Simulation summary

Q: What does DFT (r2SCAN) give for the B-B pair (interstitial B) in Cu in Fm-3m (108-site supercell, 4.29 Å apart, sharing no host neighbours, each B beside 6 Cu)?
A: The change in the relaxation volume on pairing is -0.1 Å³, the largest displacement of a host atom is 0.19 Å, the Bader charge of B is -0.25 e and the shortest B-Cu distance is 1.94 Å.